| compound | case | functional | remark | result |
|---|---|---|---|---|
| adsorbate-free Cu (110) facet | N atom (in H3N2; bonded to 2 H and N, and to Cu of the surface) of the adsorbed product of the step N2H4 → NHNH2* + H* (N2H4 dissociates at a bond to H), adsorbate coverage of 0.93 per nm² | r2SCAN ΔSCF on r2SCAN+rVV10 geometries | not checked against measurements; the product may have lower forms | work-function-corrected N 1s BE shift (adsorbate-free surface Φ added) relative to N bonded to 2 H and N in gas-phase N₂H₄ -1.17 eV; N 1s core-level shift in the initial-state approximation (referenced to N bonded to 2 H and N in gas-phase N₂H₄, with the pre-adsorption work function added) 2.36 eV; screening contribution to the N 1s binding energy shift with respect to N bound to 2 H and N in gaseous N₂H₄ (adsorbate-free surface work function added) -3.53 eV |
| gallium monophosphide | N–Te defect pair (N_P–Te_P), charge +1, atom: N with 4 Ga at 2.01 to 2.07 Å, part of the defect | HSE06 ΔSCF on r2SCAN geometries | such values missed their lab check; one k-point can split like atoms by about 0.3 eV | N 1s core-level binding energy shift relative to substitutional N on the P site in charge state 0 0.34 eV |
| SiO₂/GaN(11̄00) stack | N atom (bonded to 1 Si at 1.76 Å and 3 Ga at 1.92 to 2.02 Å; 2.0 Å from the defect's centre; 0.9 Å into the GaN from the interface) at a Ga dangling bond (backed by three N) (charge 0; spin moment 1 μB; 0.6 Å into the GaN from the interface) in a stack | PBEsol ΔSCF on HSE06 geometries | atoms' shifts narrowly missed their lab check; one small model of the interface; the mean of any spin-split line | N 1s XPS peak shift towards higher binding energy from the mean peak position inside defect-free GaN -0.08 eV |
| β-Si₃N₄(0001) slab terminated by 6.0 NH₂ and 6.0 NH per square nanometer of surface | N atom (in a molecule with no bond to the surface; bonded to 2 C and Zr; accepting an H bond from N; one of 4 alike) of intact adsorbed Zr(NEtMe)4, adsorbate coverage of 0.67 per nm² | HSE06 ΔSCF on r2SCAN+rVV10 geometries | not checked against measurements | N 1s core-electron binding energy shift ΔCEBE relative to N with 2 C and Zr as bonded neighbours in Zr(NEtMe)4 vapour -0.63 eV |
| Si₄O₅N₂/Si(001) | N atom (bonded to 3 Si at 1.71 to 1.73 Å; 3.4 Å from the defect's centre; 1.9 Å into the amorphous Si4O5N2 from the interface) at an N dangling bond (backed by two Si) with added F (charge 0; 5.0 Å into the amorphous Si4O5N2 from the interface) in a stack | r2SCAN ΔSCF on HSE06 geometries | atoms' shifts narrowly missed their lab check; one small model of the interface | change in the same atom's N 1s binding energy on introducing the defect 0.21 eV |
| Si₃N₄ on polar-face GaN | N atom (bonded to 4 Si at 1.86 to 1.95 Å; 3.2 Å from the defect's centre; 3.8 Å into the amorphous Si3N4 from the interface at the Ga face (0001) of GaN) at an N vacancy (charge +1; 5.3 Å into the amorphous Si3N4 from the interface at the N face (000-1) of GaN) in a stack | HSE06 ΔSCF | atoms' shifts narrowly missed their lab check; one small model of the interface; includes a wider rearrangement of the stack; atoms move off their sites; a bond of the stack has broken | change in the same atom's N 1s binding energy on introducing the defect 1.73 eV |
| clean (010)-oriented NiSi surface (Pnma convention, b shorter than a and c) | N atom (bonded to C and W, and to Si of the surface) of intact adsorbed W(NtBu)2(NMe2)2, adsorbate coverage of 0.44 per nm² | PBEsol ΔSCF on r2SCAN+rVV10 geometries | not checked against measurements; the thin slab distorts; the surface is metastable, as it has a lower form; partly dissociated, with a bond stretched by over 18% | core-level N 1s binding-energy shift (relative to N bonded to C and W in gaseous W(NtBu)2(NMe2)2, after adding the adsorbate-free surface's work function) 0.10 eV |
| am-SiO₂ with a surface OH concentration of 4.1 per nm² | N atom (in a molecule with no bond to the surface; bonded to 2 H and C; accepting an H bond from O, donating 2 H bonds to O) of intact adsorbed tBuNH2, adsorbate coverage of 0.69 per nm² | HSE06 ΔSCF on r2SCAN+rVV10 geometries | not checked against measurements; one small patch, and a learned potential made the glass; the surface is metastable, as it has a lower form; at best metastable, as a reacted form is lower | core-level N 1s binding-energy shift (relative to N bonded to 2 H and C in gaseous tBuNH2) 0.30 eV |